Simulation summary

Calculations on B at the bcc W Σ11 (332)[1$\bar{1}$0] symmetric tilt boundary (one solute per 0.94 nm² of boundary area) with DFT-r2SCAN (remark: not checked against measurements) yield a ΔE$_{seg}$,FS from interstitial bulk W, minimum-energy site on either fracture surface, negative if bound of -2.57 eV.